Calculated properties

## gaseous Ti(OtBu), name: (tert-butoxo)titanium
B2GP-PLYP-D3(BJ)//ωB97X-D3(BJ) results
remark: not checked against measurements; a ground state's spin is unsure; spin-contaminated; this method's vertical and adiabatic electronic energies are in an impossible order, so at least one is poor
vertical ionisation energy (VIE): 5.85 eV
adiabatic ionisation energy to the rearranged cation: 6.00 eV

## zinc-blende ZnS(110), with one H2S for each top Zn, a third of them split into SH and H, recoil ejection of H2S from the surface, whole H₂S group kicked along the outward surface normal, 1 S–Zn bond to the surface, group's S atom 0.76 Å below the topmost atom, 1.22 nm² cell, 0 K
HSE06 on r2SCAN geometries results
remark: not checked against measurements
ΔE for removal of neutral H₂S to infinity (all atoms frozen): 0.75 eV

## Ga-Zn-O in the amorphous phase (Ga:Zn at. ratio 5:1), O atom (neighbours Ga at 1.77 Å (which has 4 O), Ga at 1.78 Å (4 O); 2.84 Å from the defect) at an O vacancy (charge +2; the missing O was bonded to 3 Ga; nearest metals Ga at 2.2 Å, Ga at 2.4 Å, Ga at 2.5 Å, Ga at 2.5 Å and Ga at 2.8 Å), spectral broadening 1 eV, measured ZnO peak used as the energy calibration standard
r2SCAN with half a core hole results
remark: not checked against measurements; a learned potential made the glass; includes a lasting rearrangement of the glass
maximum cross-section σ_max of the 1st of 4 O K-edge absorption peaks: 1.10 Mb
O K-edge XAS peak cross-section (peak 2 of 4): 0.65 Mb
maximum cross-section of the 3rd of 4 peaks in the O K-edge absorption spectrum: 0.55 Mb
O K-edge absorption cross section at the 4th of 4 peaks: 0.49 Mb

## In-Zn-O in the amorphous phase (In:Zn at. ratio 2:1), In atom (bonded to 6 O; 3.61 Å from the defect) at an O vacancy holding one H (charge +1; as H on metal; the missing O was bonded to 3 In and 1 Zn; nearest metals In at 2.1 Å, Zn at 2.4 Å, In at 2.6 Å, In at 2.7 Å and In at 3.0 Å)
HSE06 on r2SCAN geometries results
remark: such values missed their lab check, which had only other elements; a learned potential made the glass; includes a lasting rearrangement of the glass
¹¹⁵In NQCC (C_Q): -193 MHz

## gaseous TaOF3, name: trifluorooxotantalum
binary-encounter-Bethe (BEB) theory on G0W0 levels//ωB97X-D3(BJ) results
remark: not checked against measurements
maximum of the total ionization cross section σ_ion(E) for electron collisions: 8.75 Å²
peak position of the electron-impact ionization cross section: 109 eV

## TiO₂:Sr (rutile, 1 Sr_Ti + 1 V_O in 12 f.u.), lowest-energy config. found, stress = 0, SG P1, ideal rutile axes, a ≤ b
r2SCAN+rVV10 results
remark: not checked against measurements; the rutile cell is probably only metastable; the rutile cell is partly reconstructed; the rutile cell can't hold a distortion that may lower it
a: 4.566 angstrom
b-axis length: 4.693 angstrom
c lattice parameter: 2.991 angstrom
volume per formula unit: 32.03 Å^3
max. cell-angle deviation from 90°: 1.5 degrees

## single-layer WS₂ with an amorphous HfO₂ overlayer, O atom (bonded to 2 Hf at 1.97 to 1.98 Å with an angle of 102°; 0.0 Å from the defect's centre; 1.2 Å into the amorphous HfO2 from the interface) at an O dangling bond (backed by two Hf) (charge -1; 1.2 Å into the amorphous HfO2 from the interface) in a stack
r2SCAN ΔSCF on HSE06+D3(BJ) geometries results
remark: atoms' shifts narrowly missed their lab check; one small model of the interface
O 1s BE shift vs. the same atom without the defect: -2.64 eV

## amorphous SiO2 with 4.1 OH per nm², band of the Si-O stretch of OH bonded to Si (mixed with the bend of OH bonded to Si; motion of the slab's own bonds; the higher in wavenumber of 2 such; one mode per cell) at the reacting site before the step O-SiHCl2* + H2O → O-SiHCl(OH)* + HCl (earlier: SiHCl3 binds at O-H and loses Cl as HCl), 1.5 nm² cell
rev-vdW-DF2 results
remark: such values missed their lab check in r2SCAN+rVV10; one small patch, and a learned potential made the glass
harmonic frequency ω: 1042 cm⁻¹

## gaseous Ta(OMe), name: methoxotantalum
binary-encounter-Bethe (BEB) theory on G0W0 levels//ωB97X-D3(BJ) results
remark: not checked against measurements
maximum of the total ionization cross section σ_ion(E) for electron collisions: 12.3 Å²
peak position of the electron-impact ionization cross section: 59 eV

## bare m-HfO₂(001) surface, surface O atom (bonded to Hf, and to Cl of the adsorbate; 0.6 Å above the adsorbate-free surface's top heavy atom) beside reacted ClF3 (split into ClF (on O) and 2 × F (on Hf)), surface coverage 0.95 nm⁻²
r2SCAN on r2SCAN+rVV10 geometries results
remark: the surface is metastable, as it has a lower form; other products may be lower
Bader charge on O in the ground state: -0.88 e
O Bader charge (core-hole state, incl. hole charge): -0.55 e

## H-terminated Ge(100)-(2×1) (one H per dimer atom), etch step (*Ge)2(*GeH)Ge(OH) + HF(g) → (*Ge)2GeF(OH) + *GeH2 (HF breaking the Ge-Ge dimer bond), A_cell = 1.28 nm²
transition-state theory on r2SCAN+rVV10 results
remark: this method missed its lab check on barriers
log₁₀ of the barrier-crossing rate (s⁻¹ per free site) from the gas phase at 250 °C and 1 Torr: -5.3
log₁₀ of the barrier-crossing rate (s⁻¹ per free site) from the gas phase at 600 °C and 1 Torr: -1.9
log₁₀[k(25 °C)/s⁻¹] for reaction from the adsorbed complex: -12.0
log₁₀[k(250 °C)/s⁻¹] for reaction from the adsorbed complex: -1.3
log₁₀[k(600 °C)/s⁻¹] for reaction from the adsorbed complex: 4.4

## GaN, B_Ga–Be_Ga center, charge 0, Cs symmetry, local vibrational mode: the highest of 11, shared by the defect's Be and B
r2SCAN results
KE(defect Be)/KE(mode): 0.31
KE(defect B)/KE(mode): 0.23
modal KE fraction (N neighbour, 1.69 Å from defect Be): 0.14
modal KE fraction (N neighbour, 1.60 Å from defect B): 0.06
modal KE fraction (N neighbour, 1.70 Å from defect Be): 0.04
modal KE fraction (N neighbour, 1.67 Å from defect B): 0.03

## an As vacancy near the interface of HfO2 on GaAs(110), 3.1 Å into the GaAs from interface 1, the upper (110) face of GaAs against HfO2, at a site bonded to 4 Ga, Fermi level at the VBM of GaAs, against grey As
r2SCAN results
remark: one site in one model; the defect moves or rebonds away from this site; not converged with the cell's size; not checked against measurements
ΔEf, charge state -3: 4.30 eV

## interstitial oxygen in amorphous indium zinc oxide (In:Zn = 5:1), site where the 0 charge state forms a peroxide anion, one O coordinated to three In at 2.19, 2.20 and 2.64 Å, the other to two In at 2.13 and 2.29 Å
HISS results
remark: a learned potential made the glass; not checked against measurements, and a related check on crystals missed; a single hole may be bound too weakly; one site in one model; includes a lasting rearrangement of the glass; a lower form of another sort isn't counted
(0/1-) CTL below the CBM: 0.43 eV

## sixfold-coordinated site on the α-AlF₃ (01-12) surface, ligand transfer F* + Al(CH3)3 → CH3* + AlF(CH3)2, which hands CH3 to a top Al atom (originally bonded to 6 F; already with 1 CH3 in place of as many F), 1.92 nm² slab cell
r2SCAN+rVV10 results
remark: the ligand ends on another atom
C-Al distance in the product between the atoms that were meant to bond: 4.13 angstrom

## rutile GeO₂ (P42/mnm) with a 3.12% F fraction on the O sublattice (2.2×10²¹ cm⁻³), without spin-orbit coupling, periodic arrangement of neutral dopant atoms, undoped bulk r2SCAN cell dimensions
HSE06 on r2SCAN geometries results
remark: not checked against measurements
Fermi level relative to the conduction band minimum: 1.622 eV

## MoF₆* → MoF₅* + F* on Cl-precovered, Si-terminated tetragonal MoSi₂(112) (6.5 Cl/nm²), slab cell with a surface area of 1.24 nm²
harmonic transition-state theory on RPBE//rev-vdW-DF2 results
remark: the surface itself rearranges; the layer rearranges into a higher form than its reference, and a lower one may exist; may include a further rebuilding of the surface; any barrier to entering the layer is left out; may be too fast, as any rise to the separated fragments isn't counted
log10 of the reactive sticking coefficient at 300 °C, neglecting site blocking by the layer: -5.8

## La- and H-doped o-HfO₂ (Pca2₁), La on 3.12% of cation sites and H on 1.56% of anion sites, zero stress, one Hf₃₁LaO₆₃H SQS supercell, best unconstrained minimum-energy path found for switching 32 f.u.
HSE06 on r2SCAN+rVV10 geometries results
calculated E_gap (at the transition state): 5.8 eV

## the reaction CH3C(O)2CHC(CH3)O* + O* → CH3C(O)2CHC(CH2)O* + OH* on Rh(100)
harmonic transition-state theory on rev-vdW-DF2 results
remark: this method missed its lab check on barriers; a lower path, on which other bonds change too, may exist
log10 of the forward rate coefficient in s⁻¹ per surface site at 200 °C, for unit coverages of the reactants: 4.1
log10 of the forward rate coefficient in s⁻¹ per surface site at 300 °C, for unit coverages of the reactants: 5.4
log10 of the forward rate coefficient in s⁻¹ per surface site at 400 °C, for unit coverages of the reactants: 6.4
common logarithm of the rate constant of the back reaction in s⁻¹ per site, at 300 °C and unit coverages: 1.6

## water-induced rupture of the Si–Si bond in the model SiGe cluster Si(OH)₃-Si(SiH₃)(GeH₃)₂ in aqueous medium, associative route in pure H₂O, 3 explicit waters in addition to the reactants
LC-ωPBE-D3(BJ)/SMD//B3LYP-D4 results
remark: this method missed its lab check
maximum Gibbs energy rise from the reactants or any minimum to a later transition state at 25 °C: 95.4 kJ mol⁻¹
common logarithm of the transition-state theory (TST) rate per bond per second in pure water at 25 °C: -3.9

## cubic BN, C_N–V_B center, charge -1, spin 1/2, about Cs symmetry, nucleus: N with 3 B at 1.50 to 1.52 Å, with the most spin, mean of 2 alike
r2SCAN on HSE06 geometries results
¹⁴N quadrupole coupling constant e²qQ/h: 0.77 MHz
Voronoi spin population of the atom: 0.416 electrons

## fluorinated anatase TiO₂(101) at 10.3 F/nm², reaction Ti(NH3)2* + 4 F* → Ti vacancy + TiF4(NH3)2(g) at a top Ti atom (originally bonded to 4 O and 2 F), 1.16 nm² slab cell
HSE06-D3(BJ)//r2SCAN+rVV10 results
remark: not checked against measurements; a state may be metastable
desorption energy (E_des) of the etch product: 3.52 eV

## F interstitial near the amorphous Al₂O₃/amorphous InGaZn₄O₇ interface, 3.7 Å from interface 1 in a-Al₂O₃, bonded to 1 Al for q = +1 and to 2 Al for q = -1
HSE06 results
remark: one site in one model; the glass itself may hold the carrier; includes a wider rearrangement of the stack; involves a charge at which the stack's own anions bond to each other; the defect moves or rebonds away from this site; its depth differs with its charge; this method missed its lab check; includes rebonding
ΔQ = (Σ mi ΔR_i²)^½ between charge states +1 and -1: 22.0 amu^½ Å

## AlP (F-43m) with a substitutional zinc concentration of 1.5×10²¹ cm⁻³ (6.25% of the aluminum sublattice), without spin-orbit coupling, periodic arrangement of neutral dopant atoms, undoped bulk r2SCAN cell dimensions
TASK on r2SCAN geometries results
remark: not checked against measurements
band velocity at the Fermi surface normalized to the undoped band's (corrected for the dopant array's band folding): 1
Bloch character of the unfolded band at the Fermi energy: 71 %
Zn contribution to the band at the Fermi level: 7.1 %
replaced-atom character of the undoped band at the Fermi surface: 1.0 %

## Al₃Hf in I4/mmm, freestanding 3.05-nm-thick (112)-oriented thin film, D0_22, 13 atomic layers thick, T = 300 K, transport along [11-1]
RPBE on rescaled r2SCAN geometries results
remark: not checked against measurements
ballistic conductance per unit width: 13.1 G₀/nm
ballistic conductance per unit area: 0.327 ×10¹⁵ S/m²
ballistic conductance per area normalized to the bulk value: 0.691
conductivity normalised by its bulk value at the same constant τ: 0.472

## a-InGaZnO₄ surface at a coverage of 6.9 OH/nm², band of the O-H stretch of hydrogen-bonded OH bonded to Ga and In (one mode per cell) at the reacting site before the step O-AlCl2* + H2O → O-AlCl(OH)* + HCl (earlier: AlCl3 monomer binds at O-H and loses Cl as HCl), 1.2 nm² per periodic cell
PBEsol results
remark: not checked against measurements; one small patch, and a learned potential made the glass; rough, from few k-points
in-plane IR intensity per cell (x + y): 2300 km/mol

## tin-doped GaSb (F-43m) with a dopant concentration of 5.5×10²⁰ atoms/cm³ (3.12% of the gallium replaced), without spin-orbit coupling, r2SCAN+rVV10 cell size and shape kept as before doping, periodically spaced neutral dopants
r2SCAN results
remark: not checked against measurements; the sampled k-points may miss some valleys
Fermi level relative to the conduction band minimum: 0.514 eV

## MgO, Ga_Mg–V_Mg center, charge +2, spin 3/2, about C2v symmetry, nucleus: O with 5 Mg at 2.09 to 2.20 Å, 2.97 Å from the atom with the most spin, mean of 2 alike
r2SCAN on HSE06 geometries results
remark: in a test radical the isotropic part was over 25% off the all-electron value
isotropic ¹⁷O hyperfine constant A_iso: -20.8 MHz
electron–nuclear dipolar coupling constant T for ¹⁷O (A∥ = A_iso + 2T): -21.3 MHz

## chlorinated α-Al2O3(0001), with 5.1 terminal Cl and 5.1 bridging OH per nm², reaction O-H* + Ti(OiPr)4 → O-Ti(OiPr)3* + iPrOH (first ligand exchange), 1.37 nm² cell
ωB97M-V//r2SCAN+rVV10 results
remark: r2SCAN+rVV10 missed its lab check on barriers; a higher saddle may lie on the way; a lower path may exist; the saddle covers only a later part of the step
reaction barrier starting from an intermediate, E_act: 3.24 eV
ETS relative to separated reactants: 1.29 eV

## transition state of the gas-phase abstraction Cu(P(CH3)3)(acac) + NH2 → Cu(CH3C(O)CHC(CH2)O)(P(CH3)3) + NH3, doublet path; acac: acetylacetonate
ωB97X-D3(BJ) results
breaking C–H bond length: 1.28 angstrom
order of the breaking carbon-hydrogen bond from Mayer analysis: 0.59
N···H separation in the nascent bond: 1.31 angstrom
Mayer bond order (MBO) of the N–H bond being formed: 0.48

## a-In₂O₃, In atom (bonded to 6 O at 2.07 to 2.24 Å), sample 7, generated by quenching, no defect introduced
r2SCAN results
remark: such values missed their lab check, which had only other elements; a learned potential made the glass
¹¹⁵In NQCC (C_Q): 144 MHz
EFG tensor asymmetry: 0.40

## amorphous In-Ga-Zn oxide (In:Ga:Zn = 1:4:1), O atom (bonded to 3 Ga; 2.95 Å from the defect) at an O vacancy holding one H (charge -1; as H on metal; the missing O was bonded to 1 In, 1 Ga and 1 Zn; nearest metals Zn at 2.2 Å, Ga at 2.2 Å, In at 2.5 Å, Ga at 2.8 Å and Zn at 3.1 Å)
r2SCAN results
remark: not checked against measurements; a learned potential made the glass; it may ionize in a larger cell; metals trap two of the electrons, and in HSE06 such forms are almost never as stable as charge +1; without the cell's charged background, about 0.2 eV higher per unit of positive charge; with the core hole its sign may differ
initial-state chemical shift of the O 1s binding energy from its mean in the defect-free film: 0.05 eV
change in the atom's initial-state O 1s binding energy on introducing the defect: 0.17 eV